Calculated properties

Calculations on the bound Br–vacancy pair, with the vacancy on the Rh site, in orthorhombic RhSi [Pnma] (Br next to 6 Si and 1 Rh) with r2SCAN (remark: rough, from a coarse k-mesh) yield a relaxation volume ΔV_rel of 13.7 Å3.

Calculations on Mg at the Ga position neighboring As at the N position (Mg_Ga–As_N) in wurtzite GaN (charge 0, spin 1/2, about C3v symmetry, nucleus: Mg with 4 N at 1.99 to 2.46 Å and 1 As at 2.52 Å, part of the defect, 2.52 Å from the atom with the most spin) with r2SCAN on HSE06 geometries yield a ²⁵Mg quadrupolar coupling constant CQ of 21.2 MHz and an integrated spin magnetization in the atom's Voronoi volume of 0.051 electrons.

Calculations on a C atom (in C3H5O2; bonded to 3 H and C) of reacted EtCOOH (split into C3H5O2 (on Hf) and H (on O)) on pristine (-111) facet of m-HfO2 (coverage 0.76 per nm²) with r2SCAN ΔSCF on r2SCAN+rVV10 geometries (remark: its lab check passed, but had no case like this; other products may be lower) yield a BE(C 1s) relative to E_vac of the surface prior to adsorption (single-line experimental calibration) of 290.18 eV.

Calculations on Br_i migration in cubic Ni [Fm-3m] (ferromagnetic, at the highest saddle for diffusion in three dimensions, Br next to 4 Ni) with RPBE yield a lower local-mode energy ħω_⊥ of bromine transverse to the path (frozen host) of 35 meV and a higher Br vibrational frequency ħω normal to the jump path in a rigid host lattice of 35 meV.